According to r²SCAN+rVV10, CaCo$_2$GeO$_6$ (R$\bar{3}$, #148) (temperature: 300) has a c-axis κ$_{lat}$ at room temperature from first-principles Boltzmann transport (r²SCAN) of 8.16 W m⁻¹ K⁻¹.